{"formula": "InGeAs", "sg": "Imm2, #44", "xc": "r2SCAN+rVV10", "crystal density [g/cm³]": 5.52, "energy relative to competing phases [meV per atom]": 71, "crystal binding energy relative to isolated atoms [eV atom⁻¹]": 3.43, "density of states at the Fermi level [per eV per atom]": 0.00}
{"formula": "Zr2Fe7", "sg": "C2/m", "xc": "DFT-r2SCAN", "crystal density [g/cm³]": 7.55, "energy relative to competing phases [meV per atom]": 29, "crystal binding energy relative to isolated atoms [eV atom⁻¹]": 5.01, "density of states at the Fermi level [per eV per atom]": 0.57}